DFT results

Task: estimate the r2SCAN+rVV10 result for amorphous 35.1Ta2O5-28.4TiO2-27GeO2-9.5HfO2 (mol%) (remark: a learned potential made the glass).
Answer: mass density 6.279 g/cm³, Young's modulus (Y) 88.1 GPa, average cation coordination number 5.34, mean nearest-neighbour bond distance 1.928 Å and ΔEf -2.87 eV per atom

Task: estimate the r²SCAN result for amorphous Ga35Sn35In30 oxide (remark: a learned potential made the glass).
Answer: ε(0) 13.1

Task: estimate the r2SCAN with HSE06's shift result for amorphous Ge44As25Se31 (remark: a learned potential made the glass).
Answer: index of refraction at 1550 nm 4.058

Q: What does r²SCAN give for amorphous Sr0.57Si0.43O0.953N0.318 (remark: a learned potential made the glass)?
A: The calculated band gap including tail states is 2.74 eV.

Q: What does r2SCAN+rVV10 give for amorphous Ga24Sb18Se33Te25 (remark: a learned potential made the glass)?
A: The mass density is 5.197 g/cm³, the Young's modulus (Y) is 26.3 GPa, the average coordination number is 2.95, the mean nearest-neighbour bond distance is 2.611 Å and the ΔEf is -0.330 eV per atom.

Q: What does r2SCAN with HSE06's shift give for amorphous 36.1Al2O3-39.5HfO2-24.5SiO2 (mol%) (remark: a learned potential made the glass)?
A: The calculated optical band gap (Tauc) is 5.79 eV and the index of refraction at 633 nm is 1.792.

Task: estimate the r²SCAN result for amorphous Co49Ni35B16 (remark: a learned potential made the glass).
Answer: mass density 8.484 g/cm³, average coordination number 12.0, mean nearest-neighbour bond distance 2.407 Å and ΔEf 0.0412 eV per atom

Task: estimate the r2SCAN+rVV10 result for amorphous As17Sb11Te43Se29 (remark: a learned potential made the glass).
Answer: mass density 5.299 g/cm³, Young's modulus (Y) 18.0 GPa, average coordination number 2.40, mean nearest-neighbour bond distance 2.663 Å and ΔEf 0.0217 eV per atom

Q: What does r2SCAN+rVV10 give for amorphous 42.1Al2O3-23.1B2O3-34.7SiO2 (mol%) (remark: a learned potential made the glass)?
A: The mass density is 2.548 g/cm³, the Young's modulus (Y) is 89.5 GPa, the average cation coordination number is 3.97, the mean nearest-neighbour bond distance is 1.668 Å and the ΔEf is -2.94 eV per atom.

Q: What does r2SCAN+rVV10 give for amorphous Si66Al22Ca12 oxynitride with 42% N (remark: a learned potential made the glass)?
A: The mass density is 2.852 g/cm³, the Young's modulus (Y) is 138 GPa, the average cation coordination number is 4.34, the mean nearest-neighbour bond distance is 1.858 Å and the ΔEf is -2.22 eV per atom.

Task: estimate the r2SCAN with HSE06's shift result for amorphous Al62Hf24Sc14 oxide (remark: a learned potential made the glass).
Answer: calculated optical band gap (Tauc) 5.74 eV and index of refraction at 633 nm 1.867

Task: estimate the r2SCAN with HSE06's shift result for amorphous 61.1SnO2·20.8Ga2O3·18.1In2O3 (remark: a learned potential made the glass).
Answer: index of refraction at 633 nm 2.050